Calculated properties

With HSE06, we obtain for monoclinic stannic sulfate in No. 7 (carriers: electrons) a smallest HSE06 direct gap between the first and second conduction bands near the band edge (up to 5 eV) of 1.94 eV.
With HSE06, we obtain for monoclinic ZnGa4SnSi3O15 in No. 11 (carriers: electrons) a smallest HSE06 direct gap between the first and second conduction bands near the band edge (up to 5 eV) of 1.43 eV.
Calculations on tetragonal strontium dicarbide in No. 131 with HSE06 yield a smallest HSE06 direct gap between the first and second conduction bands near the band edge (up to 5 eV) of 1.50 eV.
Calculations on monoclinic In4(P2O7)3 in No. 5 (carriers: electrons) with HSE06 yield a smallest HSE06 direct gap between the first and second conduction bands near the band edge (up to 5 eV) of 1.39 eV.
Calculations on monoclinic Ga2Si2O7 in No. 14 (carriers: electrons) with HSE06 yield a smallest HSE06 direct gap between the first and second conduction bands near the band edge (up to 5 eV) of 1.66 eV.
With HSE06, we obtain for cubic HfAuIn in No. 216 (carriers: electrons) a smallest HSE06 direct gap between the first and second conduction bands near the band edge (up to 5 eV) of 1.56 eV.
Calculations on triclinic Ca3MgCdO5 in No. 1 with HSE06 yield a smallest HSE06 direct gap between the first and second conduction bands near the band edge (up to 5 eV) of 2.30 eV.
Calculations on rhombohedral NdAgO2 in No. 166 with HSE06 (remark: without spin-orbit coupling) yield a smallest HSE06 direct gap between the first and second conduction bands near the band edge (up to 5 eV) of 2.69 eV.
Calculations on monoclinic MgScGaO4 in No. 10 with HSE06 yield a smallest HSE06 direct gap between the first and second conduction bands near the band edge (up to 5 eV) of 1.33 eV.
With HSE06, we obtain for monoclinic BIT in No. 9 a smallest HSE06 direct gap between the first and second conduction bands near the band edge (up to 5 eV) of 0.19 eV.
With HSE06, we obtain for orthorhombic Be2GaPN4 in No. 62 a smallest HSE06 direct gap between the first and second conduction bands near the band edge (up to 5 eV) of 0.32 eV.
Calculations on cubic SnTe3O8 in No. 206 with HSE06 yield a smallest HSE06 direct gap between the first and second conduction bands near the band edge (up to 5 eV) of 0.30 eV.
Calculations on monoclinic SrSiO2(OH)2 in No. 9 with HSE06 yield a smallest HSE06 direct gap between the first and second conduction bands near the band edge (up to 5 eV) of 1.43 eV.
With HSE06, we obtain for monoclinic CaGaAl3O7 in No. 5 (carriers: electrons) a smallest HSE06 direct gap between the first and second conduction bands near the band edge (up to 5 eV) of 2.66 eV.
Calculations on orthorhombic CaNdAlO4 in No. 62 with HSE06 (remark: without spin-orbit coupling) yield a smallest HSE06 direct gap between the first and second conduction bands near the band edge (up to 5 eV) of 0.89 eV.
With HSE06, we obtain for ZnGa4GeSi3O15 in P21/m (carriers: electrons) a smallest HSE06 direct gap between the first and second conduction bands near the band edge (up to 5 eV) of 1.23 eV.
With HSE06, we obtain for monoclinic BaMg3Ga2Ge2O10Cl2 in No. 11 a smallest HSE06 direct gap between the first and second conduction bands near the band edge (up to 5 eV) of 0.29 eV.